Simulation summary

| formula | system | method | remark | result |
|---|---|---|---|---|
| clean p(2×2)-reconstructed Si0.5Ge0.5(100) surface with asymmetric dimers | C atom (bonded to 3 H and C; one of 2 alike) of intact adsorbed ZnEt2, adsorbed at an areal density of 0.82/nm² | r2SCAN ΔSCF on r2SCAN+rVV10 geometries | not checked against measurements; one random arrangement of the alloy; at best metastable, as a reacted form is lower | C 1s CLS referenced to C bonded to 3 H and C in the free ZnEt2 molecule -1.42 eV; initial-state part of the C 1s shift (relative to C bonded to 3 H and C in gaseous ZnEt2) 0.30 eV; core-hole screening (final-state) term of the C 1s binding energy shift w.r.t. C with 3 H and one C neighbors in gas-phase DEZ -1.72 eV |
| a-InGaO (In:Ga = 1:5) | O atom (bonded to 1 In and 2 Ga; 2.09 Å from the defect) at interstitial H (charge -1; as a hydroxyl; nearest metals Ga at 2.5 Å, Ga at 2.6 Å, Ga at 2.8 Å, Ga at 3.0 Å and Ga at 3.2 Å) | r²SCAN | such values missed their lab check; a learned potential made the glass; metals trap two of the electrons, and in HSE06 such forms are almost never as stable as charge +1; includes a lasting rearrangement of the glass | nuclear quadrupole coupling constant C_Q of ¹⁷O 3.92 MHz; quadrupolar asymmetry parameter η_Q 0.74 |
| Hf2=O• dangling bond near the a-HfO2/1L MoS2 interface | 1.5 Å into the amorphous HfO2 from interface 2, total charge 0, reaction: O-H + H′2 → O-H′ + HH′ | r2SCAN+rVV10 | one path at one site in one model; may include a change elsewhere in the stack; not checked against measurements | E_IS − [E(neutral passivated site) + E(H2, gas)] 0.06 eV; energy of the transition state with respect to a lone neutral passivated site and a free H2 molecule 1.96 eV; final-state energy minus the summed energies of the separate neutral passivated site and gas-phase H2 molecule 0.35 eV |
| reaction Hf(HCl)CpNCl2* → HfCpNCl2* + HCl* on Hf/N-terminated HfN(100) | - | r2SCAN+rVV10//rev-vdW-DF2 | the same calculation in rev-vdW-DF2 missed its lab check; an adsorbate's ring lies on the surface, and has nearly left its metal; freeing the products takes more than this barrier; only an estimate, as no saddle converged; a reactant or product has no intact minimum | energy barrier for the surface reaction from the adsorbed initial state 0.23 eV |
| ML WSe2 | one impact of a neutral 15 eV Ar atom, along the surface normal, aimed 0.1 Å off the outermost atom (Se), line of flight 0.10 Å from Se at the top and 1.81 Å from W 1.7 Å down from the top, substrate at 0 K, depths positive below the host's highest atom, negative above | r2SCAN molecular dynamics | one trajectory, not a mean | projectile depth at 1.3 fs -3.89 angstrom; projectile depth at 8.9 fs -3.24 angstrom; projectile depth at 16.6 fs -2.59 angstrom; projectile depth at 25 fs -1.95 angstrom; projectile depth at 31.4 fs -1.62 angstrom; projectile depth at 49.9 fs -1.80 angstrom |
| GaN(10-10), with one NH2 on each top Ga and one H on each top N, after replacing 2.0 NH2 per nm² by Br | reaction NH2(surface) + 1/2 Br2(g) → Br(surface) + 1/2 N2(g) + H2(g), 0.99 nm² cell | HSE06//r2SCAN+rVV10 | not checked against measurements | mean differential reaction energy over the range from zero to this coverage -0.60 eV |
| a free-standing (110) film of 4 cation layers cut from rutile (P42/mnm) GeO2 | 2×1 cell, with 1 × (3 O replaced by 2 N) on each face per 36 Å² cell | r2SCAN on r2SCAN+rVV10 geometries | not checked against measurements | surface energy (mean of both faces, relative to the crystal and free NH3 and H2O at 0 K) 2.6 J/m²; energy referenced to the bulk rutile-type (P42/mnm) phase and free NH3 and H2O molecules at 0 K 739.7 meV per cation; formation energy from the clean slab per 2 N substituted for 3 O (NH3 consumed, H2O released, negative if exothermic) 3.332 eV; abs. face-to-face vacuum-level offset 0.01 eV |
| the reaction N2H4* → 2 NH2* on Mo(321) precovered with 2.4 (Cp) per nm² | 1.67 nm² cell | optB88-vdW//rev-vdW-DF2 | the same calculation in rev-vdW-DF2 missed its lab check on clean surfaces' barriers; the layer rearranges into a lower form than its reference; the layer has a lower arrangement that the search missed | reverse activation energy relative to the separately adsorbed products 3.52 eV |
| w-AgI with a 180° domain wall on (11-20) | armchair polarity-inversion boundary at +3% biaxial strain across the c axis | r2SCAN+rVV10 | not checked against measurements; the functionals may have ended in unlike forms of the wall | DW energy 19.4 mJ/m² |
| ferroelectric orthorhombic HfO2 | Ti–N defect pair (Ti_Hf–N_O), charge +1, at a 3-fold site of O, C1 symmetry, local vibrational mode: the only one, mainly a stretch of O-N | r²SCAN | may lie within the host's longitudinal optical band | fraction of the mode's kinetic energy localized on the defect's N atom 0.51; normalized kinetic energy distribution (KED) weight in the mode for a neighboring O atom 1.51 Å away from the defect's N 0.35 |
| silicon (100) surface, initially bare with p(2×2) buckled dimers, with 10.2 × 10¹⁴ I atoms/cm² adsorbed | reaction 1/2 I2(g) → I(surface), cell area 1.18 nm² | rev-vdW-DF2//r2SCAN+rVV10 | r2SCAN+rVV10 missed its lab check on metals; a rebuilt layer, which a real surface needn't reach | mean differential reaction energy over the range from zero to this coverage -1.19 eV; mean ΔE_rxn from 8.5 nm⁻² up to this coverage -0.48 eV |
| the aqueous cleavage of the Si-O bond of Si(CH3)(OH)2-OSiH3 (a cluster model of a low-k organosilicate) by F⁻ | 1 further explicit water, etchant at 1 mol/L, associative path | ωB97M-V/C-PCM//B3LYP-D4 | this method missed its lab check; with so few waters the separated reactants lie too high, so the etchant seems too reactive | relative Gibbs energy of the pre-reactive complex (25 °C, separated reactants as zero) -17.6 kJ mol⁻¹; activation free energy from the separated reactants to the first transition state (Si–F bond formation) at 25 °C 14.1 kJ mol⁻¹; relative Gibbs energy of the intermediate adduct (25 °C, separated reactants taken as zero) 3.0 kJ mol⁻¹; ΔG‡(TS2) with respect to the separated reactants for Si–O bond scission at 25 °C 24.6 kJ mol⁻¹; free energy of the product complex with respect to the isolated reactants at 25 °C -1.9 kJ mol⁻¹ |
| reaction of H3O⁺(aq) with the AlAs model cluster Al(OH)2(H2O)-AsH2 that hydrolyzes the Al–As bond | extra explicit H2O: 3, etchant: 1 mol/L, reaction type: hydrolysis | ωB97M-V/C-PCM//B3LYP-D4 | this method missed its lab check; the change with temperature is unreliable; the metal has fewer neighbors than in many solids, so may react far more easily than its film; the metal may hold too few waters; ωB97M-V's barriers on metals are below measured ones | log10 of the per-bond transition state theory rate in s⁻¹ at 80 °C in 1 M etchant 5.2; log10 of the per-bond transition state theory rate in s⁻¹ at 160 °C in 1 M etchant 5.2 |
| Rh(Me-amd)(CO) adsorbed on Si-terminated MnP-type RhSi(011) (axes b < a < c) precovered with 15.2 Si per nm² | 1.58 nm² cell, Me-amd: N,N'-dimethylacetamidinate | rev-vdW-DF2 | the surface itself rearranges; an adsorbed state may be short-lived | minimum adsorbate–surface Rh–Si distance 2.31 angstrom; minimum adsorbate–surface N–Si distance 1.81 angstrom; internal Rh-N bond length of the adsorbate 2.16 angstrom; longest carbon-nitrogen bond length in the adsorbate 1.47 angstrom; C–C bond distance in the adsorbate 1.51 angstrom; internal Rh-C bond length of the adsorbate 1.93 angstrom |
| C_Ga near the Si3N4/GaN heterointerface on the polar faces | distance from interface 1 0.5 Å, within GaN, (0001) Ga-face in contact with Si3N4 | TASK | one site in one model; a metastable level in HSE06; includes a wider rearrangement of the stack; the same calculation in HSE06 missed its lab check | ε(0/-1) − E_VBM, GaN 1.93 eV |
| Ge-I | In–vacancy pair (Vac_Ge–In_Ge), total magnetic moment 0 μB for q = -1 and 1 μB for q = -2 | DD-r2SCAN | it has rearranged away from the named sites; the spin is unsure; depends on the cell's size | ε(−/2−) − E_v 0.38 eV; E_c − ε(−/2−) 0.33 eV |